{"compound": "Mg3Al2Si3O12", "space_group": "Ia-3d", "method": "r²SCAN", "ρ_calc [g cm⁻³]": 3.57, "formation energy ΔE_cp relative to the most competing phases [meV/atom]": 17, "cohesive energy of the solid [eV atom⁻¹]": 6.13, "observed": "density = 3.56 g/cm³ (pyrope, synthetic)"}
{"compound": "rocksalt thallium(I) chloride", "method": "r2SCAN+rVV10", "ρ_calc [g cm⁻³]": 6.17, "formation energy ΔE_cp relative to the most competing phases [meV/atom]": 37, "cohesive energy of the solid [eV atom⁻¹]": 2.99, "observed": "density = 6.37 g/cm³ (NaCl structure); TlCl (Pm-3m): cohesive energy = 117.5 kcal/mol (298 K)"}
{"compound": "Ta2Hf2C3", "space_group": "R-3m", "method": "r²SCAN", "ρ_calc [g cm⁻³]": 13.73, "formation energy ΔE_cp relative to the most competing phases [meV/atom]": 3, "cohesive energy of the solid [eV atom⁻¹]": 8.27, "DOS at E_F [per eV per atom]": 0.22}
{"compound": "ordered In1.5Ga0.5O3", "space_group": "Ia-3", "system": "nonmagnetic calculation", "method": "r²SCAN", "ρ_calc [g cm⁻³]": 6.91, "cohesive energy of the solid [eV atom⁻¹]": 4.56}
{"compound": "W8NiZn15O32", "space_group": "P1", "method": "r2SCAN+U", "ρ_calc [g cm⁻³]": 6.73, "formation energy ΔE_cp relative to the most competing phases [meV/atom]": 156}
{"compound": "InGeTe", "space_group": "R-3m", "method": "r2SCAN+rVV10", "ρ_calc [g cm⁻³]": 5.59, "formation energy ΔE_cp relative to the most competing phases [meV/atom]": 38, "cohesive energy of the solid [eV atom⁻¹]": 3.31, "DOS at E_F [per eV per atom]": 0.01}
{"compound": "ordered RhIn0.5Al0.5", "space_group": "P4/mmm", "method": "r²SCAN", "ρ_calc [g cm⁻³]": 9.72, "formation energy ΔE_cp relative to the most competing phases [meV/atom]": 25, "cohesive energy of the solid [eV atom⁻¹]": 5.03, "DOS at E_F [per eV per atom]": 0.30}
{"compound": "Lu2O3", "space_group": "Ia-3", "method": "r²SCAN", "ρ_calc [g cm⁻³]": 9.51, "formation energy ΔE_cp relative to the most competing phases [meV/atom]": -601, "cohesive energy of the solid [eV atom⁻¹]": 7.30, "observed": "density = 9.42 g/cm³ (cubic, 293 K)"}
{"compound": "CaLaMgTaO6", "space_group": "P21", "method": "r2SCAN+rVV10", "ρ_calc [g cm⁻³]": 6.53, "formation energy ΔE_cp relative to the most competing phases [meV/atom]": -29, "cohesive energy of the solid [eV atom⁻¹]": 6.83}
{"compound": "Co3CsO6", "space_group": "Cmcm", "method": "r²SCAN", "ρ_calc [g cm⁻³]": 4.71, "formation energy ΔE_cp relative to the most competing phases [meV/atom]": -16, "cohesive energy of the solid [eV atom⁻¹]": 4.57}
{"compound": "SrGeB2O6", "space_group": "R-3", "method": "r²SCAN", "ρ_calc [g cm⁻³]": 4.26, "formation energy ΔE_cp relative to the most competing phases [meV/atom]": 14, "cohesive energy of the solid [eV atom⁻¹]": 6.10}
{"compound": "Mg31SrGe16", "space_group": "I-43m", "method": "B3LYP", "ρ_calc [g cm⁻³]": 3.08, "formation energy ΔE_cp relative to the most competing phases [meV/atom]": 22}
{"compound": "CaPd2Cu", "space_group": "I4/mmm", "method": "r²SCAN", "ρ_calc [g cm⁻³]": 7.96, "formation energy ΔE_cp relative to the most competing phases [meV/atom]": 153, "cohesive energy of the solid [eV atom⁻¹]": 3.93, "DOS at E_F [per eV per atom]": 0.33}
{"compound": "γ-In2Se3", "space_group": "P61", "method": "r2SCAN+rVV10", "ρ_calc [g cm⁻³]": 5.36, "formation energy ΔE_cp relative to the most competing phases [meV/atom]": -20, "cohesive energy of the solid [eV atom⁻¹]": 3.35, "observed": "In2Se3 (hexagonal): density = 5.8 g/cm³ (298 K); In2Se3 (phase not stated): cohesive energy = 3.05 eV per atom (heats of formation)"}
{"compound": "chalcopyrite magnesium germanium arsenide", "method": "r²SCAN", "ρ_calc [g cm⁻³]": 4.16, "formation energy ΔE_cp relative to the most competing phases [meV/atom]": 8, "cohesive energy of the solid [eV atom⁻¹]": 3.19}
{"compound": "CdCu2SiTe2Se2", "space_group": "Fmm2", "method": "r2SCAN+rVV10", "ρ_calc [g cm⁻³]": 5.71, "formation energy ΔE_cp relative to the most competing phases [meV/atom]": 32, "cohesive energy of the solid [eV atom⁻¹]": 3.41}
{"compound": "Ti2In2O7", "space_group": "Pnma", "system": "nonmagnetic calculation", "method": "r²SCAN", "ρ_calc [g cm⁻³]": 5.90, "cohesive energy of the solid [eV atom⁻¹]": 5.68}
{"compound": "CoYC2", "space_group": "Amm2", "method": "r²SCAN", "ρ_calc [g cm⁻³]": 5.98, "formation energy ΔE_cp relative to the most competing phases [meV/atom]": 5, "cohesive energy of the solid [eV atom⁻¹]": 6.40, "DOS at E_F [per eV per atom]": 0.35}
{"compound": "VCr7Sr16Sb8O48", "space_group": "I4/m", "method": "r2SCAN+U", "ρ_calc [g cm⁻³]": 6.02, "formation energy ΔE_cp relative to the most competing phases [meV/atom]": 7}
{"compound": "CsCl-type ZnRh", "method": "r²SCAN", "ρ_calc [g cm⁻³]": 10.50, "formation energy ΔE_cp relative to the most competing phases [meV/atom]": -40, "cohesive energy of the solid [eV atom⁻¹]": 3.89, "DOS at E_F [per eV per atom]": 0.47}
{"compound": "Ag3Cd2F7", "space_group": "Cmc21", "method": "r2SCAN+rVV10", "ρ_calc [g cm⁻³]": 6.52, "formation energy ΔE_cp relative to the most competing phases [meV/atom]": 59, "cohesive energy of the solid [eV atom⁻¹]": 3.30}
{"compound": "ZrTaS4", "space_group": "P2/m", "method": "r2SCAN+rVV10", "ρ_calc [g cm⁻³]": 5.29, "formation energy ΔE_cp relative to the most competing phases [meV/atom]": 42, "cohesive energy of the solid [eV atom⁻¹]": 5.87, "DOS at E_F [per eV per atom]": 0.36}
{"compound": "CaHfO3", "space_group": "R-3", "method": "r²SCAN", "ρ_calc [g cm⁻³]": 6.56, "formation energy ΔE_cp relative to the most competing phases [meV/atom]": 31, "cohesive energy of the solid [eV atom⁻¹]": 7.02}
{"compound": "Pt2PdTa", "space_group": "Pmmn", "method": "r2SCAN+rVV10", "ρ_calc [g cm⁻³]": 18.41, "formation energy ΔE_cp relative to the most competing phases [meV/atom]": -34, "cohesive energy of the solid [eV atom⁻¹]": 6.99, "DOS at E_F [per eV per atom]": 0.40}